DFT results

Fe5Rh in Cmmm, No. 65; r2SCAN; formation energy from the elements: -0.10 eV per atom
Na4Bi3MnS8 in R-3m; r2SCAN; formation energy from the elements: -0.90 eV per atom
Lu2Co7 in R-3m; r2SCAN; formation energy from the elements: -0.14 eV per atom
Mn2FePd8 in C2/m; r2SCAN; formation energy from the elements: -0.29 eV per atom